Computed values

polar orthorhombic HfO₂ in Pca2₁, C on the O site next to an O vacancy, charge +2, at a 3-fold site of O, C1 symmetry, local vibrational mode: the only one, an asymmetric O-C-Hf stretch by HSE06 at r2SCAN's lattice (remark: its lab check passed, but had no case like this) → harmonic vibrational frequency 941 cm⁻¹
α-cristobalite SiO2(101) with 4.9 single silanols per nm², band of the bend of OH bonded to Si (mixed with the Si-O stretch of OH bonded to Si; the lower in wavenumber of 2 such; one mode per cell) at the reacting site before the step O-SiMe3* + AlMe2(OiPr) → O-AlMe(OiPr)* + SiMe4 (earlier: SiMe3(NMe2) binds at O-H and loses NMe2 as HNMe2), 1.6 nm² cell by rev-vdW-DF2 (remark: such values missed their lab check in r2SCAN+rVV10) → harmonic frequency 867 cm⁻¹